Compound & System & Theory & Remark & Result \\
\hline
isolated system of one neutral barium atom and one neutral osmium atom & lowest electronic state found, head-on collision, by centre-of-mass energy & scalar-relativistic MP2 & not checked against measurements & classical turning point at 1000 eV 0.767 Å; classical turning point at 3000 eV 0.566 Å \\
isolated system of one neutral rhodium atom and one neutral hafnium atom & lowest electronic state found, head-on collision, by centre-of-mass energy & scalar-relativistic MP2 & not checked against measurements & classical turning point at 300 eV 0.933 Å; classical turning point at 1000 eV 0.712 Å \\